First-principles data

bare MgO(100), F atom (bonded to Mg of the surface; accepting an H bond from O) of reacted HF (split into F (on Mg) and H (on O)), coverage 0.71 per nm² by r2SCAN ΔSCF on r2SCAN+rVV10 geometries (remark: its lab check passed, but had no case like this; other products may be lower) => core-level F 1s binding energy (from the vacuum level of the adsorbate-free surface, calibrated to one measured line) 687.92 eV
reactant complex of the gas-phase insertion Pt(MeCp)(CH3)3 + SiH2 → Pt(SiH2CH3)(MeCp)(CH3)2, singlet by ωB97M-V//ωB97X-D3(BJ) (remark: not checked against measurements) => enthalpy at 298 K relative to the separated reactants -23.9 kJ/mol
InGaZnO4 [P2/m], N on O's site, Ga and Zn ordered in rows, charge 0, spin 1/2, on the O site with 2 Ga and 2 Zn at a mean 2.03 Å, about Cs symmetry, nucleus: Ga with 4 O at 1.87 to 2.20 Å and 1 N at 1.92 Å, 1.92 Å from the atom with the most spin, mean of 2 alike by DD-PBE0 on HSE06 geometries (remark: the sign means little, as η is near 1) => quadrupole coupling eQVzz/h of ⁶⁹Ga 19.7 MHz
hydroxylated α-Al2O3(0001), with 15.3 bridging OH per nm², Cl atom (bonded to Ga; accepting 2 H bonds from O; one of 3 alike) of intact adsorbed GaCl3, coverage 0.73 per nm² by PBEsol ΔSCF on r2SCAN+rVV10 geometries (remark: its lab check passed, but had no case like this) => core-level Cl 2p3/2 binding energy (from the vacuum level of the adsorbate-free surface, calibrated to one measured line) 203.76 eV
hexagonal Ru [No. 194], isolated [0001] nanowire with a diameter of 1.22 nm, made, 37 atoms per repeat by r²SCAN (remark: magnetic here, unlike the bulk, perhaps spuriously; functionals differ widely on its moments) => largest atomic magnetic moment 1.23 μB, lowest atomic magnetic moment (negative if opposed to the largest) -1.20 μB, net sum of the atomic magnetic moments (per 37-atom cell) 2.34 μB
P21/c ZrO2 doped with 6.25% Ce on cation sites, the dopants filling adjacent cation planes in turn perpendicular to the b axis of the polar phase, stress-free, Zr30Ce2O64 cell by r2SCAN+rVV10 => mean Born effective charge of Ce 5.51 e, mean Born effective charge of Zr 5.34 e, mean Born effective charge of O -2.67 e
alpha-quartz SiO2 [No. 154], boron–boron complex (B_Si–B_Si), in its lowest form at each charge by HSE (remark: the pair may not be bound; the supercell may bias an open shell's anisotropy; not checked against measurements) => transition level above the valence band top at a hydrostatic volume change of -1.5% (-1/-2) 3.923 eV, transition level above the valence band top at a hydrostatic volume change of +1.5% (-1/-2) 3.931 eV, transition level above the valence band top at -2% biaxial strain in the (001) plane (-1/-2) 3.920 eV, transition level above the valence band top at +2% biaxial strain in the (001) plane (-1/-2) 3.918 eV, transition level above the valence band top at -1% strain under uniaxial stress along [100] in the most favourable orientation (-1/-2) 3.919 eV, transition level above the valence band top at +1% strain under uniaxial stress along [100] in the most favourable orientation (-1/-2) 3.920 eV
the reaction CH3CH2CH2* → CH3CH2CH* + H* on Al-terminated Al3Ti(110) by optB88-vdW//rev-vdW-DF2 (remark: the same calculation in rev-vdW-DF2 missed its lab check) => activation barrier from the adsorbed reactant 1.11 eV
N at the Σ11 (113)[1-10] symmetric tilt grain boundary in fcc Rh, interstitial, 2.78 solute atoms per nm² by LAK + Landauer transport (remark: the same calculation in r2SCAN missed its lab check on pure metals' clean boundaries; may not be converged) => specific resistance added to the clean boundary's 0.085 fΩ m², specific resistance 0.271 fΩ m², mean electron reflection probability 39.2 %, Landauer conductance per area 1.448 ×10¹⁵ S/m²
hydroxylated monoclinic HfO2(-111), with 2.3 terminal OH and 2.3 bridging OH per nm², band of the Si-O stretch of O bonded to Hf and Si (one mode per cell) at the reacting site after the step O-H* + SiMe2(NMe2)2 → O-SiMe2(NMe2)* + HNMe2, 1.3 nm² cell by r2SCAN+rVV10 (remark: such values missed their lab check in r2SCAN+rVV10; the product may have lower forms) => harmonic wavenumber 955 cm-1, harmonic wavenumber with D in place of H 941 cm-1
β-Si3N4 [No. 176], hydrogen–carbon complex (H_i–C_Si), net spin 0 μB at charge -1 and 1 μB at charge -2 by HISS (remark: it has rearranged away from the named sites; one charge is never the lowest (negative U); such values missed their lab check) => relaxation energy (charge -1, from the geometry of charge -2) 2.17 eV
aqueous [MoO2Cl2(OH)(H2O)]⁻, distorted octahedral, singlet by ωB97M-V/SMD//B3LYP-D4 with no outer waters => lowest Wiberg bond order from Mo to Cl 0.37, highest Wiberg bond order from Mo to Cl 0.57, lowest Wiberg bond order from Mo to oxo 1.74, highest Wiberg bond order from Mo to oxo 1.75, Wiberg bond order from Mo to hydroxide 0.75, Wiberg bond order from Mo to water 0.15
H interstitial in 1:1:4 (In:Ga:Zn) amorphous In-Ga-Zn oxide, charge +1, as a hydroxyl whose O is bonded to Zn at 1.97 Å, Zn at 2.09 Å, In at 2.18 Å, with the next O 1.47 Å from H by r²SCAN (remark: a learned potential made the glass; this method's wavenumbers just missed their lab check) => harmonic O-H stretch wavenumber 2374 cm-1, O-H bond length 1.035 Å, Bader charge of H 0.63 e
wurtzite AlN alloyed with Ca and Si at 16.7% and 16.7% of the cation sites, respectively, (0001) film at +2% biaxial strain, one quasi-random Al32Ca8Si8N48 cell by GGA-PBEsol (remark: the same calculation in r2SCAN+rVV10 missed its lab check) => optical permittivity perpendicular to c 4.96, optical permittivity along c 5.05
the gas-phase reaction CH3NHCCH → CH3NCCH + H by a collision-limit estimate on r2SCAN-D4//PBE0-D3(BJ) with Lindemann falloff (remark: not checked against measurements) => log10 of an upper bound on the rate constant in s⁻¹ (300 °C, in 100 Pa of N2) -12.0
the gas-phase dissociative ionization e⁻ + Cu(allyl)2 → Cu(allyl)⁺ + allyl + 2 e⁻ by r2SCAN-D4//ωB97X-D3(BJ) (remark: not checked against measurements) => thermochemical threshold energy at 0 K 9.10 eV
substitution of H2O in [RuF(H2O)5]²⁺ by F⁻ to give [RuF2(H2O)4]⁺ in water by ωB97M-V/SMD//B3LYP-D4 with 12 explicit outer waters (remark: this method missed its lab check; the method's mean absolute error on like measurements is 1.8 log units) => log10 of the binding constant at 25 °C 1.7, standard Gibbs energy of reaction at 25 °C -9.5 kJ/mol
the gas-phase dissociative ionization e⁻ + WO(NH2)2 → WO(NH2)⁺ + NH2 + 2 e⁻ by B2GP-PLYP-D3(BJ)//ωB97X-D3(BJ) (remark: not checked against measurements; a ground state's spin is unsure) => thermochemical threshold energy at 0 K 12.27 eV
ZrCl4 on pristine hexagonal wurtzite ZnO(10-10), coverage 0.75 per nm², intact by ωB97M-V//r2SCAN+rVV10 (remark: not checked against measurements) => adsorption energy (negative if bound) -4.30 eV
zincblende GaAs, iron at the gallium position by DD-RSH-CAM => distance from the Fe atom to its nearest neighbour, As (charge 0) 2.47 Å, displacement of the Fe atom from the lattice site (charge 0) 0.04 Å, distance from the Fe atom to its nearest neighbour, As (charge -1) 2.48 Å, displacement of the Fe atom from the lattice site (charge -1) 0.05 Å
W_Si in free-standing monolayer WSi2N4 by dielectric-dependent range-separated hybrid r2SCAN (remark: an unsure charge correction; such values missed their lab check) => transition level above valence band (-1/-2) 3.46 eV, transition level below conduction band (-1/-2) -0.21 eV, transition level relative to the vacuum level (-1/-2) -2.33 eV
the reaction Ni(CH2CHCH)* → Ni* + CH2CHCH* on Al/Ni-terminated NiAl(110) by harmonic transition-state theory on RPBE//rev-vdW-DF2 => log10 of the forward rate constant in s⁻¹ (200 °C) 3.8, log10 of the forward rate constant in s⁻¹ (300 °C) 5.4, log10 of the forward rate constant in s⁻¹ (400 °C) 6.5, log10 of the backward rate constant in s⁻¹ (300 °C, per site at unit coverages) 10.5
gaseous Ru(CO), name: carbonylruthenium by ωB97M-V//ωB97X-D3(BJ) (remark: not checked against measurements) => vertical ionization energy 7.68 eV, adiabatic ionization energy 7.40 eV, anion vertical detachment energy 1.02 eV
splitting of a free RhH2Cl molecule into neutral RhH2 and Cl fragments by r2SCAN-D4//ωB97X-D3(BJ) (remark: not checked against measurements; a species has a lower, rearranged form) => bond dissociation energy at 0 K 3.28 eV
CF2 on fluorinated TiO2(101) (anatase) carrying 5.2 terminal F and 5.2 bridging F per square nanometre, coverage 0.86 per nm², reacted: CF3 (with F from the surface, on Ti) by r2SCAN+rVV10 (remark: not checked against measurements; other products may be lower) => reactive adsorption energy from the gas (negative if exothermic) -0.67 eV
otherwise H-covered 4H-SiC(0001) with bilayer steps, reaction SiHCl3(g) → SiCl3* + H* (dissociative adsorption; SiCl3 goes to the Si atom and H to the C atom) at an atom of a step's edge and a top atom bonded to it (bare C and bare Si), 2.62 nm² cell by ωB97M-V//r2SCAN+rVV10 (remark: not checked against measurements) => adsorption energy before reaction (negative if bound) -0.75 eV, reaction energy (from the separated reactants to the product) -2.98 eV
nitrided SiO2 on Si0.75Ge0.25(110) strained to Si, mean line of the regular O atoms inside the amorphous SiO2 in a stack by HSE06 ΔSCF (remark: one small model of the interface) => core-level O 1s binding energy (from the valence band maximum of Si0.75Ge0.25, calibrated to one measured line) 532.25 eV
aqueous conversion of [Zn(C7H6N2)(H2O)5]²⁺ (octahedral, singlet, ligand bound by 1 ring N, protonated at ring N) to [Zn(C7H6N2)(H2O)3]²⁺ (tetrahedral, singlet, ligand bound by 1 ring N, protonated at ring N), balanced by liquid water; ligand, in any protonation state: benzimidazole by ωB97M-V/SMD//B3LYP-D4 with no outer waters (remark: not checked against measurements) => standard Gibbs energy change at 25 °C 17.9 kJ/mol
beta-Ga2O3 [No. 12], vacancy on the gallium sublattice, charge +2, spin 3/2, on the Ga site with 4 O at a mean 1.84 Å, about C1 symmetry, nucleus: Ga with 6 O at 1.85 to 2.22 Å, part of the defect, 3.5 Å from the atom with the most spin by PBEsol on HSE06 geometries (remark: a lower, rearranged state exists; the state is in doubt; the ground state is unsure) => quadrupole coupling eQVzz/h of ⁶⁹Ga 30.7 MHz, net spin on the atom (in its Voronoi cell) -0.007 electrons
wurtzite Al0.75Sc0.25N doped with Si (6.25% of cation sites), charge-compensated by cation vacancies (2.08% of cation sites), (0001) film at -3% biaxial strain, one quasi-random Al32Sc12Si3N48 cell by r2SCAN+rVV10 (remark: this method missed its lab check) => electromechanical coupling kt² 6.1 %
wurtzite BeO, arsenic at the oxygen position by HSE (remark: a further charge may be stable; not checked against measurements) => highest stable charge 5 e, lowest stable charge -1 e
gaseous V(OH)3, name: trihydroxovanadium by ωB97M-V without VV10//ωB97X-D3(BJ) (remark: not checked against measurements) => mean static electronic polarizability 7.06 Å³